When cleavage on the (111) plane of HfC [Fm-3m] is calculated with r2SCAN (remark: this method missed its lab check; r2SCAN probably overstates the clean faces' magnetism; may depend on the slab's thickness; leaves out plastic flow and lattice trapping), the mode I Griffith fracture toughness is 1.80 MPa m^0.5.

When (0001) cleavage of TaSi2 (tantalum disilicide) [No. 180] (C40-structured) is calculated with r2SCAN (remark: this method missed its lab check; leaves out plastic flow and lattice trapping), the mode I Griffith fracture toughness is 1.45 MPa m^0.5.